Simulation summary

a collision-limit estimate on CCSD(T)//PBE0-D3(BJ) predicts that the gas-phase reaction [Zn(SiH3)2]2 → 2 Zn(SiH3)2 (remark: not checked against measurements) has an upper limit of log10 k∞ (k∞ in s⁻¹) at 200 °C of 12.2 and an upper limit of log10 k∞ (k∞ in s⁻¹) at 300 °C of 13.0. a collision-limit estimate on r2SCAN-D4//PBE0-D3(BJ) gives the gas-phase reaction LaCp2(NHtBu) → LaCp2 + NHtBu (remark: not checked against measurements) an upper limit of log10 k∞ (k∞ in s⁻¹) at 200 °C of -18.9, an upper limit of log10 k∞ (k∞ in s⁻¹) at 300 °C of -12.2 and an upper limit of log10 k∞ (k∞ in s⁻¹) at 400 °C of -7.5.